Calculated properties

## a-SiO₂ (4.1 OH/nm²), reaction O-H* + HfCl4 → O-HfCl3* + HCl at a full inhibitor layer of 2,2,6,6-tetramethyl-3,5-heptanedione (enol) (bound by Hthd + OH* → C11H19O2* + H2O; 1.4 per nm²), 1.45 nm² slab cell, gas phase at 10 Pa
transition-state theory on optB88-vdW//r2SCAN+rVV10 results
remark: not checked against measurements; a higher saddle may lie on the way; an unconfirmed saddle; one patch of a glass that a learned potential made; the reference layer relaxed to a lower form; the slab has a lower form; with estimated vibrations
Arrhenius activation energy at 250 °C, relative to the adsorbed state: 0.69 eV
log10 k_fwd (k_fwd in s⁻¹, adsorbed reactant) at 250 °C: 6.4
log kb (base 10, backward reaction, s⁻¹) at 250 °C: 10.4
log10 of the reaction probability per impingement at T = 250 °C: -1.3

## a-Al₂O₃ (7.2 OH/nm²), reaction C6H6N* + H2 → aniline + H* at a full inhibitor layer of aniline (bound by aniline + OH* → C6H6N* + H2O; 4.5 per nm²), 1.11 nm² slab cell, gas phase at 10 Pa
transition-state theory on rev-vdW-DF2//r2SCAN+rVV10 results
remark: r2SCAN+rVV10 missed its lab check on layers' densities and losses; one patch of a glass that a learned potential made; the slab has a lower form
Arrhenius activation energy at 250 °C, relative to the adsorbed state: 1.69 eV
log10 k_fwd (k_fwd in s⁻¹, adsorbed reactant) at 250 °C: -4.6
log kb (base 10, backward reaction, s⁻¹) at 250 °C: 7.5
log10 of the reaction probability per impingement at T = 250 °C: -18.9

## clean (0001) facet of Ru, reaction HfI4 → HfI3* + I* at a full inhibitor layer of butanal (bound by butanal → C4H7O* + ½ H2; 3.8 per nm²), 1.57 nm² slab cell, gas phase at 10 Pa
transition-state theory on r2SCAN+rVV10 results
remark: not checked against measurements; from a constrained structure, not a true saddle; the inhibitors move aside, over an unknown barrier; the rate leaves out the wait in a deeper state, so may be far too fast; the top may be a constrained point on the way into the layer; with estimated vibrations
Arrhenius activation energy at 250 °C, relative to the adsorbed state: 0.35 eV
log10 of the pre-exponential factor for the reaction from the adsorbed state in s⁻¹ at 250 °C: 12.1
log10 k_fwd (k_fwd in s⁻¹, adsorbed reactant) at 250 °C: 8.7
log kb (base 10, backward reaction, s⁻¹) at 250 °C: -10.5
log10 of the reaction probability per impingement at T = 250 °C: -4.2

## a-HfO₂ (6.7 OH/nm²), reaction O-H* + HfCl4 → O-HfCl3* + HCl at a full inhibitor layer of 2,2,6,6-tetramethyl-3,5-heptanedione (enol) (bound by Hthd + OH* → C11H19O2* + H2O; 1.7 per nm²), less one molecule per cell,, 1.19 nm² slab cell, gas phase at 10 Pa
transition-state theory on ωB97M-V//r2SCAN+rVV10 results
remark: not checked against measurements; an unconfirmed saddle; one patch of a glass that a learned potential made; with estimated vibrations
Arrhenius activation energy at 250 °C, relative to the adsorbed state: 0.79 eV
log10 k_fwd (k_fwd in s⁻¹, adsorbed reactant) at 250 °C: 5.5
log10 of the reaction probability per impingement at T = 250 °C: 0.0

## a-Si₃N₄ slab terminated by NH₂ (4.3 nm⁻²) and NH (4.3 nm⁻²), reaction N-H* + MoCl5 → N-MoCl4* + HCl at a full inhibitor layer of hexafluoroacetylacetone (enol) (bound by Hhfac + NH2* → C5HO2F6* + NH3; 1.7 per nm²), less one molecule per cell,, 1.16 nm² slab cell, gas phase at 10 Pa
transition-state theory on r2SCAN+rVV10 results
remark: not checked against measurements; its edge-sharing tetrahedra may be unusually reactive; one patch of a glass that a learned potential made; the slab has a lower form; with estimated vibrations
Arrhenius activation energy at 400 °C, relative to the adsorbed state: 1.16 eV
log10 of the pre-exponential factor for the reaction from the adsorbed state in s⁻¹ at 400 °C: 13.2
log10 k_fwd (k_fwd in s⁻¹, adsorbed reactant) at 400 °C: 4.5
log kb (base 10, backward reaction, s⁻¹) at 400 °C: 10.1
log10 of the reaction probability per impingement at T = 400 °C: -4.1